Calculated properties

Hf3S2Se3Te (P3m1, no. 156), neutral Li in an interstitial position (Li_i), 36-atom cell, from the pure elements by rev-vdW-DF2 (remark: doubtful: it includes the strain energy of another functional's geometry) -> E_f -1.35 eV
ordered Mg0.25Zn0.75F2 (Immm, no. 71) by SevenNet-l3i5+D3(BJ) (machine-learned potential) -> volume per atom 11.8 Å^3/atom
Al5GaN6 (Cm, no. 8), neutral vacant N site (VN) (site 4 of 6), 24-atom cell by HSE (remark: doubtful) -> cell spin magnetic moment 0.000 μ_B, highest spin magnetic moment among all atomic sites 0.000 μ_B
ordered GaSe0.875S0.125 (Cm, no. 8), nanosheet, 1 layer by PBE+D3(BJ) -> calculated E_gap 2.07 eV